Calculated properties

Bi₂ZnCuY₂O₂ (P-4m2, #115) by PBEsol+U → density of states within about 0.2 eV of the Fermi level 0.140 states/eV per atom
Cu₄AgTa (F-43m, #216) by PBEsol → formation energy 0.08 eV/atom
RuMo₃Nb₄ (Pmmm, #47) by HSE06 → volume 16.2 Å³/atom
Ga₂CuLiSeS₃ (P1, #1) by SevenNet-0 (machine-learned potential) → transverse speed of sound in a polycrystal 2.419 km/s, elastic Debye temperature 294.4 K
In₂Al₂PAs₃ (C2/m, #12) by SOGGA → volume 19.5 Å³/atom
γ-TiAl (P4/mmm), +3.6% shear strain between [001] and [110] by OFR2 → density of states within about 0.2 eV of the Fermi level 0.854 states/eV per atom, mean Fermi velocity 3.823 10⁵ m/s, energy relative to the unstrained cell 7.981 meV/atom, shear stress 4.444 GPa
Rb₄HIBr₂ (P2/m, #10) by HSE06 → calculated smallest direct gap 4.344 eV, shear modulus (Hill average) 5.88 GPa, Young's modulus (Hill average) 15.00 GPa, Poisson's ratio (Hill average) 0.275, longitudinal speed of sound in a polycrystal 2.477 km/s, transverse speed of sound in a polycrystal 1.380 km/s
GaAlS₅ (I-4, #82) by TM → formation energy -0.56 eV/atom
NbLiF₆ (C2/m, #12) by r2SCAN → density 3.156 g/cm³, mean distance to the nearest neighbour 1.916 Å, lattice constant a 9.297 Å, lattice constant b 5.528 Å, lattice constant c 5.355 Å, β of the conventional cell 125.2 °
Rb₂K₂SeTe (R3m, #160) by LDA → electron effective mass 0.28 m_e
AgCuB₂S₄ (I-4, #82) by PBEsol → electron effective mass 0.58 m_e
NbTaRu₂N₄ (P3m1, #156) by SevenNet-l3i5 (machine-learned potential) (remark: doubtful: it relaxed to a cell whose proportions differ from the given one's by over 8%) → shear modulus (Hill average) 25.16 GPa, Young's modulus (Hill average) 72.68 GPa, elastic constant C11 232.0 GPa, elastic constant C12 166.7 GPa, elastic constant C13 237.8 GPa, elastic constant C33 449.4 GPa
RbAuF6 (R-3m) by HSE06 → volume 17.7 Å³/atom
InY₃N (Pm-3m, #221), +2.25% biaxial strain in the (001) plane by PET-OMat-S (machine-learned potential) → energy relative to the unstrained cell 12.84 meV/atom, mean in-plane stress, positive in tension 3.874 GPa
PdNi₃Nb₄Hf₄ (I4mm, #107) by rMS-RPBEl (remark: doubtful: it includes the strain energy of another functional's geometry) → energy of mixing from HfNbPd and HfNbNi in the P4/nmm structure 8.750 meV/atom
RuPt (P4/nmm) by r2SCAN → volume 14.4 Å³/atom